Computed values

With r²SCAN, we obtain for arsenic monoselenide (C2/c) (4.5 GPa) (remark: doubtful: it includes the strain energy of another functional's geometry) an enthalpy relative to the Cmc21 structure of -162.5 meV/atom.